Within r2SCAN+rVV10, orthorhombic Cs$_2$KPtO$_2$ in Pnnm, #58 is found to have a hole mass (along a) of 2.6 m_e and a hole mass (along c) of 21 m_e. rhombohedral YZr$_4$S$_8$ in R$\bar{3}$m, #166 was studied in r²SCAN, where its wavelength (dip in reflectance) equals 750 nm and its reflectance (dip in reflectance) equals 9 %. Within r2SCAN+U, CsFeMo2O8 in P-3 is found to have an electron density of states mass of 7.1 m_e, an effective density of conduction states at 300 K of 4.8e+20 per cm³, a distance to the next conduction band of its spin of 0.06 eV, a hole mass of 8.6 m_e, a hole density of states mass of 12 m_e and an effective density of valence states at 300 K of 1e+21 per cm³. Within r²SCAN, tetragonal Zr$_2$NbIn in P4/mmm, #123 is found to have a quadrupole coupling size (Nb) of 64.8 MHz, a highest NQR line (Nb) of 10.8 MHz, a field gradient Vzz (In) of -8.00 ×10²¹ V/m², a field gradient's asymmetry (In) of 0.00, a quadrupole coupling size (In) of 149 MHz and a highest NQR line (In) of 24.9 MHz.